Calculated properties

According to r2SCAN, P on Si's site near the interface of nitrided SiO2 on the polar faces of 4H-SiC (0.7 Å into the 4H-SiC from interface 1, the Si face, (0001), of 4H-SiC against nitrided SiO2) (remark: one site in one model; shallow levels aren't counted) has a stable charge state across the 4H-SiC band gap of 1 e.